DFT results

Within DFT-PBEsol, cubic perovskite CaNbO3 (Pm-3m) (remark: doubtful) is found to have a density of states within about 0.2 eV of the Fermi energy of 0.235 states/eV per atom.

ZrNbN2 (P-6m2) (+3% uniaxial strain along [11-20]) was studied in PW91, where its density of states within about 0.2 eV of the Fermi energy equals 0.428 states/eV per atom and its average electron speed at the Fermi level equals 4.135 10⁵ m/s.

Within DFT-PBEsol, tetragonal barium ruthenium niobium oxide Ba$_{2}$RuNbO$_{6}$ (P4/mmm, tetragonal) (ε$_{biax}$ = -1.5% in the (110) plane) is found to have a density of states within about 0.2 eV of the Fermi energy of 0.326 states/eV per atom, a spin polarisation of the electronic states near the Fermi level of -16.64 %, a maximum site-projected spin moment of 0.564 μB, an elastic strain energy of 6.979 meV atom⁻¹ and an average in-plane normal stress (+ tensile, − compressive) of -5.548 GPa.

monoclinic ordered NiSi$_{0.25}$Ge$_{0.75}$ (Pm, monoclinic) (ε$_{biax}$ = -1.6% in the (100) plane) was studied in DFT (LDA), where its density of states within about 0.2 eV of the Fermi energy equals 0.280 states/eV per atom, its elastic strain energy equals 3.470 meV atom⁻¹ and its average in-plane normal stress (+ tensile, − compressive) equals -3.049 GPa.

Within DFT-r2SCAN, tetragonal sodium iron niobium oxide NaFeNb$_{2}$O$_{6}$ (P4/mmm, tetragonal) (at 5 gigapascals) (remark: doubtful: the cells may be in different spin or electronic states, so their differences needn't come from the stated change) is found to have a density of states within about 0.2 eV of the Fermi energy of 0.442 states/eV per atom, a spin polarisation of the electronic states near the Fermi level of -67.74 % and a maximum site-projected spin moment of 3.283 μB.

Within DFT-PBEsol, orthorhombic tungsten ruthenium phosphide WRuP$_{2}$ (Pmn2$_{1}$, orthorhombic) (strained +4.5% in shear between [100] and [001]) is found to have a density of states within about 0.2 eV of the Fermi energy of 0.612 states/eV per atom, an elastic strain energy of 10.12 meV atom⁻¹ and a shear stress σ$_{s}$ of 5.254 GPa.

Within DFT-PBE, tetragonal Ga$_{3}$N$_{2}$As (I$\bar{4}$m2, tetragonal) is found to have a density of states within about 0.2 eV of the Fermi energy of 0.098 states/eV per atom.

Within DFT-PBEsol, hexagonal lanthanum indium bismuth arsenide LaIn$_{2}$Bi$_{2}$As (P$\bar{6}$m2, hexagonal) (at 1 gigapascals) (remark: doubtful) is found to have a density of states within about 0.2 eV of the Fermi energy of 0.141 states/eV per atom.